Simulation summary

r2SCAN meta-GGA run on Ba2AuP (space group R3m), (11-20) surface, 6.8 Å film finished: specific surface energy = 0.60 J/m²
r2SCAN meta-GGA run on FeB2 (space group P63/mmc), (10-10) surface, 4.8 Å film finished: E_vac − EF = 4.38 eV
rSCAN run on Ta3Sn (space group Pm-3n) (remark: doubtful: it includes the strain energy of another functional's geometry) finished: E_f = -0.07 eV/atom
HSE06+D3(BJ) run on Hf2Zr2SnS10 (space group C2/m) finished: electron effective mass m* = 0.61 m₀
SevenNet-l3i5 (machine-learned potential) run on Cr5S8 (space group C2/m), Se at the S position (site 2 of 3), 1 of 16 replaced (remark: not the ground state) finished: energy of substitution = 0.28 eV
DFT (PBEsol) run on AgCu9 (space group Cmmm), (100)-oriented surface, 7.3 Å slab finished: E_vac − EF = 4.63 eV
r2SCAN+D3(BJ) run on TaNb3Sn2O12 (space group P1) (remark: doubtful) finished: electron effective mass m* = 1.78 m₀
HISS run on CaYSeS (space group R3m), (11-20)-oriented surface, 4.0 Å slab (remark: doubtful: it includes the strain energy of another functional's geometry) finished: specific surface energy = 0.93 J/m²
r2SCAN meta-GGA run on HfAs (space group Cmcm) finished: cell volume per atom = 19.4 Å³ per atom
DFT (PBEsol) run on CsAlTe2 (space group C2), Sb at the Te position (4-fold site), 1 of 16 replaced finished: energy of substitution = 1.77 eV
HSE06+D3(BJ) run on HfTiSe2Te2 (space group P3m1) finished: electronic density of states near the Fermi level (within about 0.4 eV) = 0.258 states/eV per atom
HSE06+D3(BJ) run on Zr5P2S4 (space group R-3m) finished: electronic density of states near the Fermi level (within about 0.4 eV) = 0.273 states/eV per atom